Compound	Case	Method	Working capacity [mmol/g]
MFS polymorph of SiO2 at a temperature of 350 K and a pressure of 2 bar	10% CF4/N2 mixture, pressure swing down to 0.02 bar	VASP (rev-vdW-DF2)	0.176